Simulation summary

Cu₂HgGeTe₃S [Cm] by DFT-HSE06 => computed E_gap 0.37 eV
Zr₃SiO₈ [I-42m] by PBE0 => computed E_gap 6.47 eV
NbSeSCl₂ [P-1] by a photodiode's simulation (drift-diffusion, with HSE06's gap and AMSET on r²SCAN's bands) => photodiode cut-off frequency 0.91 GHz, η × f_3dB 0.91 GHz, saturation photocurrent density 41.0 A/cm², quantum efficiency at a wavelength of 355 nm 100 %
TlCaZrF₇ [Cmcm] by Meep, on r²SCAN with the gap of HSE06 => efficiency of one zone of a flat lens at a wavelength of 365 nm 23.5 %
wurtzite ZnO [P63mc] by DFT-r2SCAN => κ_L along the highest-κ direction at 300 K (r2SCAN, BTE) 52.90 W m⁻¹ K⁻¹, r2SCAN isotope effect P = (κ_pure − κ_nat)/κ_nat on the lattice thermal conductivity at 300 K 10.8 %
La₃GaO₆ [Cmc2₁], temperature: 900, carriers: electrons, doping: 19 by DFT-r2SCAN => AMSET n-type PF_best/PF_worst at 900 K and the optimal doping for the best axis 1.8, ZT at optimal n-type doping (T = 900 K, assumed κ_L) 0.06, conduction-band deformation potential 1.6 eV, ion-clamped dielectric constant passed to AMSET 4.0, static dielectric constant ε_s (AMSET input) 17.3, effective polar optical phonon energy 59 meV
Sb₂Te₂S [Pnma] by DFT-r2SCAN => r2SCAN-calculated ε_inf 21.18
CuCr₂O₄ [I4₁/amd] by Boltzmann equation in the hybrid HSE06 (remark: without scattering by spins) => max/min LTC anisotropy at 300 K (DFT-HSE06 + BTE) 1.27, lattice thermal conductivity along the least conductive direction at 300 K (BTE, HSE06) 6.05 W m⁻¹ K⁻¹, average lattice thermal conductivity at 300 K (HSE06) 7.1 W m⁻¹ K⁻¹
Ti₄NbC₃N₂ [R-3m] by DFT-r2SCAN => ρ(300 K) for 8 nm × 8 nm wire (r2SCAN, SOC-corrected where applicable) 27.6 μΩ-cm, electron transport relaxation time τ_tr at 300 K (Drude model, r2SCAN, incl. any SOC correction) 9.6 fs, ρ_ph(77 K) from Ziman's resistivity formula 1.11 μΩ-cm, ω_p (r2SCAN + SOC correction, if any) 5.18 eV, r2SCAN phonon-limited temperature coefficient of resistivity α at 300 K with any correction for spin-orbit coupling 0.476 % per K, maximum-to-minimum directional resistivity ratio from r2SCAN with any spin-orbit coupling correction 1.96
Nd₂O₂(CO₃) [Cmcm], (110) surface by r²SCAN+rVV10 (remark: 4f levels left out) => IP 6.39 eV
Ag2WS4 [I-42m] by r²SCAN+rVV10 => volume per atom 23.9 Å3/atom
Nb₆Mo₃Ru [P2₁/m] by r²SCAN+rVV10 => volume per atom 16.6 Å3/atom
ZnCoSi₂O₆ [C2/c] by r²SCAN+U (remark: without LO-TO splitting) => highest optical phonon frequency at Γ 1062 cm⁻¹
L12 Ni₃Ge by DFT-PBEsol => modulus of rigidity (G) 97 GPa, modulus of elasticity in tension 254 GPa
Ti₅NbMn₄ [P4/mmm] by DFT-r2SCAN (remark: the magnetic order is undecided) => site magnetic moment (max.) 2.20 Bohr magnetons, volume magnetization μ_0M 0.00 T, absolute value of the spin polarization at E_F 0.00 %
Fe3GaSi2 [P4/mmm] by DFT-r2SCAN => compression modulus 249 GPa
BaLaCuTe3 [Pnma] by DFT-r2SCAN => BTE-calculated LTC along the a axis at 300 K using r2SCAN 0.79 W m⁻¹ K⁻¹, lattice thermal conductivity along the b axis at 300 K (BTE, r2SCAN) 1.45 W m⁻¹ K⁻¹, lattice contribution to the c-axis thermal conductivity at 300 K from Boltzmann transport theory at the r2SCAN level 0.65 W m⁻¹ K⁻¹, r2SCAN BTE mean free path Λ_50 at 50% thermal conductivity accumulation at 300 K 15.4 nm, mean κ_lat at 300 K with no phonon–isotope scattering (r2SCAN phonon BTE) 0.97 W m⁻¹ K⁻¹, r2SCAN BTE 4ph share of heat-carrying phonon scattering at T = 300 K 10.7 %
SmNi2As2 [I4/mmm], (001) surface, no spin by DFT-r2SCAN => surface energy γ 1.07 J/m^2
Ti4C3Bi [R-3m] by DFT-r2SCAN => volume per atom 13.1 Å3/atom
La₈Sn₅Te [I-4] by DFT-r2SCAN => formation energy per atom -1.03 eV per atom
CuCdGaS₃ [Cm] by DFT-r2SCAN => BTE-calculated LTC along the a axis at 300 K using r2SCAN 5.70 W m⁻¹ K⁻¹, lattice thermal conductivity along the b axis at 300 K (BTE, r2SCAN) 7.25 W m⁻¹ K⁻¹, lattice contribution to the c-axis thermal conductivity at 300 K from Boltzmann transport theory at the r2SCAN level 5.45 W m⁻¹ K⁻¹, r2SCAN BTE mean free path Λ_50 at 50% thermal conductivity accumulation at 300 K 121.7 nm, mean κ_lat at 300 K with no phonon–isotope scattering (r2SCAN phonon BTE) 6.33 W m⁻¹ K⁻¹, r2SCAN BTE 4ph share of heat-carrying phonon scattering at T = 300 K 18.5 %
Ti₂PbC MAX phase by DFT-r2SCAN => magnetic moment per atom 0.00 μB/atom
Ti₈Tl₄CN₃ [P-3m1] by Meep, on r²SCAN => dense-line contrast of the mask 93.6 %, mask's best-focus shift between two pitches 8.7 nm
tetragonal PbVO₃ by r²SCAN+U => compression modulus 65 GPa